First-principles data

Within r2SCAN+SOC, a (010)-oriented surface of GeLa3Pd3 (Imm2) (4.3 Å film) is found to have a mean density of states in a window of roughly ±0.2 eV centred on EF of 0.795 states/eV per atom.
Within DFT-PBEsol, a (001)-oriented surface of AlTa2 (I41/amd) (19.4 Å film) is found to have a mean density of states in a window of roughly ±0.2 eV centred on EF of 0.563 states/eV per atom.
Within hybrid DFT (HSE06), Ir-site Rh (RhIr) in IrLaO4 (P21/c) (1 in 4) is found to have a spin polarization near the Fermi level of -85.28 %, a net magnetic moment of the simulation cell (spin only) of 4 μ_B and a max. atomic spin moment ms of 1.209 μ_B.
Within BEEF-vdW, Zn-site Ge (GeZn) in La3Pd4Zn4 (C2/m) (1 in 12) (remark: doubtful: it includes the strain energy of another functional's geometry) is found to have a substitutional energy of -0.29 eV.
Within r2SCAN+rVV10, P substituting for Bi in GeBi2Te4 (R-3m) (1 in 8) is found to have a length of lattice vector a of 4.303 Å, a unit-cell parameter c of 42.04 Å, a ⟨dNN⟩ (dopant site, 6-fold coordination) of 3.018 Å and a ΔV/V (per-atom volumes) of -1.299 %.
A (100)-oriented surface of FePdPtV (I-4m2) (7.5 Å film) was studied in vdW-DF2 (remark: doubtful), where its mean density of states in a window of roughly ±0.2 eV centred on EF equals 1.334 states/eV per atom, its spin polarization near the Fermi level equals -0.85 % and its max. atomic spin moment ms equals 2.998 μ_B.
A neutral Pt vacancy (VPt) (next to 10 Mo and 2 W) in Mo8Pt3W (P2/m) (24-atom cell, from the pure elements) was studied in DFT (r2SCAN), where its E_f equals 4.18 eV.
A neutral Se vacancy (VSe) (next to 1 Mg and 3 Zn) in Mg2S3Se3Zn4 (Cm) (48-atom cell) was studied in hybrid DFT (HSE06), where its average outward breathing displacement of the defect's nearest neighbours equals -0.280 Å and its maximum change in position of a host atom equals 0.640 Å.
A (0001)-oriented surface of Ni2RhSc4 (R-3m) (21.6 Å film) was studied in TASK, where its work function equals 2.14 eV.
Within PET-OMat-S (machine-learned potential), the (010) surface of ZrTiSiGe (Pm) (9.2 Å film) is found to have a surface energy per unit area of 1.56 J/m2.
Within hybrid DFT (HSE06), a (10-10)-oriented surface of AgGdSi (P-62m) (18.1 Å film) is found to have a mean density of states in a window of roughly ±0.2 eV centred on EF of 0.126 states/eV per atom, a spin polarization near the Fermi level of 33.59 % and a max. atomic spin moment ms of 7.107 μ_B.
Ti substituting for Si in Zr2Si (I4/mcm) (1 in 8) was studied in hybrid DFT (HSE06), where its mean density of states in a window of roughly ±0.4 eV centred on EF equals 0.560 states/eV per atom.
Within hybrid DFT (HSE06), a (110)-oriented surface of Heusler MnPd2Sn (8.9 Å film) (remark: doubtful: it includes the strain energy of another functional's geometry) is found to have a surface energy per unit area of 1.06 J/m2.
Within GAM, AsCuLi2 (P-3m1) is found to have a mean density of states in a window of roughly ±0.4 eV centred on EF of 0.074 states/eV per atom.
Within hybrid DFT (HSE06), S substituting for N in Ba3NiN2O (P4/mmm) (1 in 8) (remark: doubtful: the cells may be in different spin or electronic states, so their differences needn't come from the stated change) is found to have a calculated width of the largest electronic gap close to EF of 1.042 eV, a calculated E_gap (HOMO-LUMO) of 1.042 eV and a net magnetic moment of the simulation cell (spin only) of 5 μ_B.
Within DFT (r2SCAN), the (100) surface of Hg2ZnTe3 (I-4m2) (4.5 Å film) is found to have an electron affinity of 3.56 eV.
Within HISS, a (001)-oriented surface of scheelite lutetium orthoniobate (10.7 Å film) is found to have a valence band maximum below the vacuum level of 9.13 eV.
Within r2SCAN-L, O-site P (PO) (site 4 of 8) in Hf3O8Ti (Pm) (1 in 32) is found to have a net magnetic moment of the simulation cell (spin only) of 1 μ_B and a max. atomic spin moment ms of 0.406 μ_B.
BaBi8Ca3Mg4 (I4mm) was studied in DFT-PBEsol, where its ΔE_mix vs. P4/nmm BaMgBi2 and P4/nmm CaMgBi2 equals 9.371 meV atom⁻¹.
Within hybrid DFT (HSE06), a (11-20)-oriented surface of Co4CuNi (P3m1) (3.7 Å film) (remark: doubtful: the run may have ended in a false, metastable or unconverged electronic or spin state) is found to have a work function of 4.04 eV.
A freestanding sheet of AsClTe (P3m1) (2 layers) was studied in r2SCAN+D3(BJ), where its effective mass of electrons equals 0.21 m0.
A neutral Ra-on-Ca antisite (RaCa) in CaO6PtRa2 (Fm-3m) (40-atom cell, from the pure elements) was studied in DFT (r2SCAN), where its E_f equals 4.17 eV.
Within v2-sregTM, the (010) surface of Si4C3Ge (Pmn21) (11.5 Å film) is found to have a work function of 4.54 eV.
Mg2O3S2Zn3 (P1) was studied in r2SCANh, where its calculated band gap equals 2.96 eV.
Within DFT (r2SCAN), Ge4La3Pd2 (C2/m) is found to have an average bond length from Pd to its 3 closest atoms of 2.478 Å.
disodium hexafluorotitanate (P-31m) was studied in hybrid DFT (HSE06), where its calculated band gap equals 7.19 eV.
CoCrPt2 (I4/mmm) was studied in SevenNet-0 (machine-learned potential) (remark: not the ground state; without LO-TO splitting), where its top zone-centre optical mode equals 172 cm-1.
Within DFT (r2SCAN), a (11-20)-oriented surface of InIr2O6 (P-31m) (5.1 Å film) (remark: doubtful: the reference from which the result counts may be unsound) is found to have a surface energy per unit area of 1.44 J/m2.
Within HISS, a neutral Zn-on-Sn antisite (ZnSn) in CuPtSn2Zn3 (P63/mmc) (42-atom cell) is found to have a mean density of states in a window of roughly ±0.4 eV centred on EF of 0.203 states/eV per atom.
Within r2SCAN+SOC, N substituting for P (site 3 of 3) in In5GaP3As3 (Pmm2) (1 in 6) (remark: doubtful: it includes the strain energy of another functional's geometry) is found to have a substitutional energy of 1.39 eV.
Neutral interstitial Ca (Ca_{i}) in AgCa4Mg (P4/mmm) (24-atom cell, from the pure elements) was studied in DFT-PBEsol, where its E_f equals 2.08 eV.
Within DFT-PBEsol, U-site Zr (ZrU) in FeSiU (Pnma) (25% Zr) is found to have a length of lattice vector a of 6.885 Å, a b of 3.970 Å, a unit-cell parameter c of 6.499 Å, a ⟨dNN⟩ (dopant site, 14-fold coordination) of 2.945 Å and a ΔV/V (per-atom volumes) of 0.285 %.